First-principles data

GGA-PBEsol gives Ag1 La2 Mg4 Pt1(110) surface (No. 38) (3.9 Å slab) an E_surf of 0.9 J m⁻².
rVV10 predicts that the point defect Nb_{Ti} (next to 8 Ti and 4 Zn) in Au1 Ti4 Zn1 (No. 123) (on 1 of 16 sublattice sites) (remark: doubtful: it includes the strain energy of another functional's geometry) has a substitution energy E_sub of 0.5 eV.
HSE gives Ag1 Cr2 H4 O10 Sc1 (No. 2) a computed maximum bandgap in the neighbourhood of the Fermi energy of 3.387 eV and a computed HOMO-LUMO energy gap ΔEHL of 3.387 eV.
r²SCAN gives K3 Ni1 O2(100) surface (No. 136) (6.0 Å slab) a net spin moment of 0.2 μB per atom.
r²SCAN gives Au1 Ba1 Ca1 Cl1 O2 (No. 10) a bulk elastic modulus of 50 GPa.
GGA-PBEsol gives a (100) film of MgRh2Zn2 (about 14 Å thick (on the ordered crystal's own axes), with Cd for the outermost Zn) a density of states N(E) averaged over approximately EF ± 0.2 eV of 0.479 states/eV per atom.
GGA-PBEsol predicts that Gd substituting for Y in YCu2Zn3 (P6/mmm) (1 in 6) has a lattice parameter a of 5.081 Å, a c-axis length of 4.122 Å, a mean dopant–neighbour distance over the 18 closest atoms of 3.163 Å and a relative change in volume per atom of 0.190 %.
GGA-PBEsol gives Ge1 Ni1 Rh2 (No. 225) a density of states N(E) averaged over approximately EF ± 0.2 eV of 1.192 states/eV per atom, a mean Fermi velocity ⟨vF⟩ of 2.057 10⁵ m/s, a spin polarisation near the Fermi level of -56.96 %, a Voigt–Reuss–Hill shear modulus of 43.18 GPa, a VRH-averaged elastic modulus E of 122.2 GPa and a stiffness matrix element C11 of 249.6 GPa.